Simulation summary

Q: What does r2SCAN give for BaMg2Al in Cmcm?
A: The nearest neighbours (Mg–Al) is 2.89 Å and the nearest neighbours (Ba–Al) is 3.55 Å.

Q: What does r2SCAN give for monoclinic ordered Sr1.5Ca3.5Au2 in #12?
A: The nearest neighbours (Ca–Au) is 2.99 Å and the nearest neighbours (Sr–Au) is 3.41 Å.

Task: estimate the r2SCAN result for tetragonal Sc2SbSe in #123.
Answer: nearest neighbours (Sc–Sb) 2.85 Å and nearest neighbours (Sc–Se) 2.85 Å

Task: estimate the r2SCAN result for orthorhombic CaCu2GaAl in #44.
Answer: nearest neighbours (Cu–Al) 2.44 Å, nearest neighbours (Cu–Ga) 2.44 Å and nearest neighbours (Ca–Cu) 3.05 Å

Task: estimate the r2SCAN+rVV10 result for SbTe3 in C2/m.
Answer: nearest neighbours (Sb–Te) 3.10 Å and nearest neighbours (Te–Te) 3.19 Å

Q: What does r2SCAN give for tetragonal V4Co5 in #139?
A: The nearest neighbours (V–Co) is 2.37 Å and the nearest neighbours (Co–Co) is 2.44 Å.

Task: estimate the r2SCAN result for V4Mn2Al3C3 in C2/c.
Answer: nearest neighbours (V–C) 1.99 Å, nearest neighbours (Mn–C) 2.03 Å and nearest neighbours (Mn–Al) 2.66 Å

Task: estimate the r2SCAN result for orthorhombic Pt5CuZn6 in #65.
Answer: nearest neighbours (Pt–Zn) 2.61 Å and nearest neighbours (Cu–Zn) 2.66 Å